Relaxed structures from a DFT study of Ag on Zn's site next to interstitial Zn in ZnO (P63mc)

They can include metastable forms and reference structures, such as a clean host or a free molecule. Learned potentials proposed many of the starting structures, and made any amorphous part.

A periodic cell (AgO70Zn70, charge +1), relaxed in HSE06:
141
Lattice="0 11.2562 -5.221 8.1234 -8.4421 -5.221 -8.1234 -8.4421 -5.221" pbc="T T T"
O -0.001 -3.728 -13.714
O -0.001 -9.384 -13.614
Zn 0 -7.506 -13.062
Zn -1.618 -4.65 -13.107
Zn 1.616 -4.65 -13.107
Zn -3.259 -1.877 -13.069
Zn -0.001 -1.86 -13.068
Zn 3.257 -1.877 -13.069
O -0.001 -13.124 -11.093
O -1.695 -10.374 -11.14
O 1.693 -10.375 -11.14
O -1.626 -4.623 -11.114
O 1.625 -4.623 -11.114
O -3.246 -1.854 -11.086
O -0.001 -1.853 -11.082
O 3.244 -1.854 -11.086
O -1.605 0.949 -11.089
O 1.603 0.949 -11.089
O -4.862 0.964 -11.059
O 4.861 0.964 -11.059
O 0 -7.529 -10.993
Zn -0.001 -9.612 -10.683
Zn -1.743 -6.479 -10.625
Zn 1.743 -6.479 -10.624
Zn -0.001 -14.998 -10.477
Zn -1.644 -12.235 -10.456
Zn 1.642 -12.236 -10.456
Zn -0.001 -3.716 -10.457
Zn -4.856 -0.915 -10.452
Zn 4.854 -0.915 -10.452
Zn -3.261 -3.708 -10.448
Zn 3.259 -3.708 -10.447
Zn -1.624 -0.926 -10.448
Zn 1.622 -0.926 -10.448
Zn -6.494 1.88 -10.43
Zn -3.223 1.879 -10.444
Zn 3.221 1.879 -10.444
Zn 6.493 1.88 -10.43
Zn -0.001 1.814 -10.338
Zn 0.001 -7.67 -8.939
O -0.001 -9.532 -8.641
O -1.639 -6.54 -8.601
O 1.639 -6.54 -8.601
O -1.635 -12.207 -8.478
O 1.633 -12.207 -8.478
O -3.227 -9.367 -8.467
O 3.226 -9.367 -8.467
O -6.499 -3.779 -8.494
O -0.001 -3.75 -8.464
O 6.497 -3.779 -8.494
O -3.276 -3.729 -8.465
O 3.274 -3.73 -8.465
O -1.629 -0.95 -8.464
O 1.627 -0.951 -8.463
O -4.857 -0.933 -8.474
O 4.855 -0.933 -8.474
O -3.234 1.879 -8.461
O 3.233 1.879 -8.461
O -4.869 4.692 -8.477
O 4.868 4.692 -8.477
O -4.857 -6.584 -8.43
O 4.856 -6.584 -8.43
O -6.503 1.881 -8.422
O 6.502 1.881 -8.422
O -0.001 1.788 -8.345
O 1.706 4.741 -8.251
O -1.707 4.741 -8.25
Zn -1.676 -4.617 -7.868
Zn 1.673 -4.619 -7.868
Zn -6.46 -1.912 -7.91
Zn 6.458 -1.912 -7.91
Zn -4.851 0.931 -7.873
Zn 4.851 0.931 -7.873
Zn 0 3.736 -7.919
Zn -4.858 -10.294 -7.826
Zn -1.625 -10.338 -7.846
Zn 1.624 -10.338 -7.846
Zn 4.857 -10.294 -7.825
Zn -3.218 -7.5 -7.832
Zn 3.217 -7.5 -7.832
Zn -4.889 -4.7 -7.846
Zn 4.887 -4.7 -7.846
Zn -3.25 -1.86 -7.819
Zn -0.001 -1.859 -7.826
Zn 3.248 -1.86 -7.819
Zn -1.643 0.911 -7.784
Zn 1.642 0.911 -7.784
Zn -3.305 3.722 -7.76
Zn 3.303 3.722 -7.761
Zn -1.633 6.631 -7.753
Zn 1.632 6.63 -7.753
Ag -0.004 -6.429 -6.872
O -4.854 -4.706 -5.86
O 4.852 -4.706 -5.86
O -4.839 0.917 -5.885
O 4.838 0.917 -5.885
O -0.001 3.736 -5.878
O -6.501 -7.51 -5.844
O -3.23 -7.497 -5.848
O 3.228 -7.497 -5.848
O 6.499 -7.51 -5.844
O -1.632 -4.712 -5.838
O 1.63 -4.712 -5.839
O -3.238 -1.881 -5.841
O -0.001 -1.895 -5.842
O 3.236 -1.881 -5.841
O -1.632 0.914 -5.806
O 1.631 0.914 -5.806
O -3.28 3.729 -5.794
O 3.278 3.729 -5.794
O -1.626 6.592 -5.778
O 1.625 6.592 -5.778
O -0.001 9.385 -5.807
Zn -1.615 4.673 -5.272
Zn 1.613 4.673 -5.272
Zn -4.879 -6.576 -5.242
Zn 4.878 -6.576 -5.242
Zn -3.26 -3.744 -5.211
Zn -0.001 -3.749 -5.184
Zn 3.257 -3.744 -5.211
Zn -1.616 -0.955 -5.195
Zn 1.614 -0.955 -5.195
Zn -4.865 -0.947 -5.23
Zn 4.863 -0.947 -5.23
Zn -3.235 1.857 -5.186
Zn -0.001 1.878 -5.237
Zn 3.234 1.857 -5.187
Zn -0.001 7.516 -5.172
O 0 -7.503 -5.045
Zn -1.783 -6.541 -4.96
Zn 1.781 -6.541 -4.961
O -3.251 -3.726 -3.229
O -0.001 -3.742 -3.208
O 3.25 -3.726 -3.23
O -1.625 -0.946 -3.214
O 1.624 -0.946 -3.214
O 0 1.864 -3.238
Zn -0.001 -1.865 -2.576
Zn -1.622 0.934 -2.613
Zn 1.622 0.934 -2.613
Zn -0.001 3.745 -2.642

A periodic cell (AgO70Zn70, charge +1), relaxed in DD-r2SCAN (23.1% exact exchange):
141
Lattice="0 11.1744 -5.1763 8.0644 -8.3808 -5.1763 -8.0644 -8.3808 -5.1763" pbc="T T T"
O -0.001 -3.7 -13.603
O 0 -9.319 -13.492
Zn 0 -7.452 -12.953
Zn -1.606 -4.614 -13.003
Zn 1.605 -4.614 -13.003
Zn -3.236 -1.866 -12.965
Zn 3.235 -1.866 -12.965
Zn -0.001 -1.847 -12.961
O -1.686 -10.302 -11.051
O 1.685 -10.302 -11.051
O -0.001 -13.028 -11.004
O -1.614 -4.587 -11.025
O 1.612 -4.587 -11.025
O -3.221 -1.841 -10.997
O -0.001 -1.84 -10.99
O 3.22 -1.841 -10.997
O -1.59 0.942 -10.998
O 1.589 0.942 -10.998
O -4.825 0.957 -10.966
O 4.824 0.957 -10.966
O 0 -7.476 -10.907
Zn 0 -9.544 -10.607
Zn -1.731 -6.432 -10.547
Zn 1.731 -6.432 -10.546
Zn -0.001 -14.889 -10.396
Zn -1.633 -12.149 -10.373
Zn 1.632 -12.149 -10.373
Zn -3.235 -3.681 -10.361
Zn -0.001 -3.689 -10.369
Zn 3.234 -3.681 -10.361
Zn -4.817 -0.909 -10.368
Zn -1.612 -0.919 -10.364
Zn 1.611 -0.92 -10.364
Zn 4.816 -0.909 -10.368
Zn -3.196 1.865 -10.361
Zn 3.195 1.865 -10.361
Zn -6.446 1.865 -10.342
Zn 6.445 1.865 -10.342
Zn -0.001 1.799 -10.246
Zn 0 -7.614 -8.874
O -0.001 -9.464 -8.576
O -1.626 -6.491 -8.537
O 1.625 -6.492 -8.537
O -1.623 -12.121 -8.409
O 1.622 -12.121 -8.409
O -3.202 -9.3 -8.398
O 3.201 -9.3 -8.398
O -4.819 -6.541 -8.357
O 4.819 -6.541 -8.357
O -6.452 -3.756 -8.429
O 6.45 -3.756 -8.429
O -3.253 -3.705 -8.394
O -0.001 -3.73 -8.391
O 3.251 -3.705 -8.394
O -4.819 -0.928 -8.405
O -1.617 -0.948 -8.395
O 1.616 -0.948 -8.395
O 4.818 -0.928 -8.405
O -3.208 1.864 -8.393
O 3.207 1.864 -8.393
O -4.831 4.655 -8.411
O 4.83 4.655 -8.411
O 0 1.765 -8.268
O -6.454 1.867 -8.35
O 6.454 1.867 -8.35
O -1.698 4.708 -8.167
O 1.697 4.708 -8.167
Zn -6.41 -1.903 -7.851
Zn 6.409 -1.903 -7.852
Zn 0 3.704 -7.858
Zn -1.61 -10.265 -7.785
Zn 1.609 -10.265 -7.785
Zn -4.82 -10.22 -7.763
Zn 4.819 -10.22 -7.763
Zn -3.189 -7.446 -7.771
Zn 3.188 -7.446 -7.771
Zn -4.853 -4.669 -7.785
Zn 4.852 -4.669 -7.785
Zn -1.665 -4.591 -7.805
Zn 1.663 -4.592 -7.805
Zn -0.001 -1.851 -7.765
Zn -3.225 -1.85 -7.755
Zn 3.224 -1.85 -7.755
Zn -4.815 0.922 -7.812
Zn 4.814 0.922 -7.812
Zn -1.634 0.898 -7.718
Zn 1.633 0.898 -7.718
Zn -3.284 3.69 -7.694
Zn 3.283 3.69 -7.694
Zn -1.621 6.585 -7.684
Zn 1.62 6.585 -7.684
Ag -0.002 -6.398 -6.813
O -6.453 -7.458 -5.796
O 6.452 -7.458 -5.796
O -3.199 -7.442 -5.802
O 3.198 -7.443 -5.802
O -4.816 -4.675 -5.813
O -1.618 -4.686 -5.792
O 1.616 -4.686 -5.792
O 4.815 -4.675 -5.813
O -3.212 -1.872 -5.792
O 0 -1.887 -5.796
O 3.211 -1.872 -5.792
O -4.802 0.905 -5.839
O -1.621 0.902 -5.755
O 1.62 0.902 -5.755
O 4.802 0.905 -5.839
O -0.001 3.704 -5.832
O 0 9.314 -5.755
O -3.26 3.696 -5.742
O 3.258 3.696 -5.742
O -1.614 6.544 -5.724
O 1.613 6.544 -5.724
Zn -4.841 -6.533 -5.206
Zn 4.84 -6.532 -5.206
Zn -3.232 -3.721 -5.172
Zn 3.231 -3.721 -5.172
Zn -1.602 -0.954 -5.152
Zn 1.601 -0.954 -5.152
Zn -4.828 -0.944 -5.19
Zn 4.827 -0.944 -5.19
Zn 0 1.861 -5.198
Zn -1.604 4.635 -5.238
Zn 1.603 4.635 -5.238
Zn -0.001 -3.726 -5.143
Zn -3.213 1.838 -5.143
Zn 3.212 1.838 -5.143
Zn 0 7.46 -5.123
O 0 -7.448 -4.98
Zn -1.771 -6.492 -4.909
Zn 1.77 -6.492 -4.909
O -3.226 -3.7 -3.204
O 0 -3.717 -3.182
O 3.225 -3.7 -3.205
O -1.613 -0.944 -3.186
O 1.612 -0.944 -3.186
O 0 1.846 -3.214
Zn 0 -1.854 -2.553
Zn -1.611 0.924 -2.596
Zn 1.61 0.924 -2.596
Zn -0.001 3.715 -2.628
